DFT results

HISS predicts that H interstitial in 1:1:1 (In:Sn:Zn) amorphous In-Sn-Zn oxide (remark: a learned potential made the glass; not checked against measurements) has a standard deviation across defect sites of the +1/-1 thermodynamic transition level (non-hydride configurations excluded at charge -1) of 0.29 eV.
DD-PBE0 gives amorphous indium antimony oxide (In:Sb = 5:1 in atomic ratio) with interstitial hydrogen (remark: a learned potential made the glass; not checked against measurements) a standard deviation across defect sites of the +1/-1 thermodynamic transition level (non-hydride configurations excluded at charge -1) of 0.10 eV.